We ran SCAN+rVV10 on rhombohedral Ta2Ti3Ir (R-3m) and found that its average DOS within approximately ±0.2 eV of the Fermi level is 0.845 states/eV per atom.

We ran LDA on hexagonal SrLiSi (P6_3/mmc) (remark: doubtful) and found that its average DOS within approximately ±0.2 eV of the Fermi level is 1.140 states/eV per atom.

We ran HSE06 on orthorhombic Ag3Al (Pmm2) (remark: doubtful: the k-mesh, or the interpolation on it, may be too coarse) and found that its average DOS within approximately ±0.2 eV of the Fermi level is 0.234 states/eV per atom.

We ran PBEsol+SOC on hexagonal Cr3N (P-6m2) and found that its average DOS within approximately ±0.2 eV of the Fermi level is 1.370 states/eV per atom, its largest on-site spin moment is 0.234 μB and its magnitude of the largest atomic orbital magnetic moment is 0.005 μB.

We ran r2SCAN on tetragonal MgCuZnCdSe4 (I-4) (at 4 GPa) and found that its average DOS within approximately ±0.2 eV of the Fermi level is 0.624 states/eV per atom.

When orthorhombic Ti5Pd (Cmmm) (+2% uniaxial strain along [100]) is calculated with LDA (VWN), the average DOS within approximately ±0.2 eV of the Fermi level is 1.476 states/eV per atom.

We ran LDA on rhombohedral PdAu2Zn2 (R-3m) (-1.5% biaxial strain in the (0001) plane) and found that its average DOS within approximately ±0.2 eV of the Fermi level is 0.221 states/eV per atom.

We ran optB88-vdW on rhombohedral Sr2PdCu (R3m) and found that its average DOS within approximately ±0.2 eV of the Fermi level is 0.576 states/eV per atom and its average vF is 5.180 10⁵ m/s.

When Cu2SnTe3 (Imm2) (+3% biaxial strain in the (010) plane) is calculated with PBEsol, the average DOS within approximately ±0.2 eV of the Fermi level is 0.184 states/eV per atom, the E_strained − E_unstrained is 14.59 meV atom⁻¹ and the ⟨σ∥⟩ (tension positive) is 2.666 GPa.

When BaCu3In (I4mm) is calculated with HSE06, the average DOS within approximately ±0.2 eV of the Fermi level is 0.311 states/eV per atom.

When rhombohedral Pd3Se2 (R32) is calculated with BLYP, the average DOS within approximately ±0.2 eV of the Fermi level is 0.387 states/eV per atom.

When hexagonal RuW3CN3 (P-6m2) is calculated with PBEsol, the average DOS within approximately ±0.2 eV of the Fermi level is 0.507 states/eV per atom.